| Compound | Method | Minimum atom–atom distance between film and substrate [Å] | Dipole-induced potential shift at the interface [eV] |
|---|---|---|---|
| trigonal Ag2F (10-10)/cubic CaSe (100) interface | r2SCAN+rVV10 | 2.19 | 0.785 |